Computed values

BEEF-vdW, on RPBE's structures predicts that the (023) surface of Zr4BN2 (Cmcm) has an adsorption energy of CO by BEEF-vdW of -3.41 eV.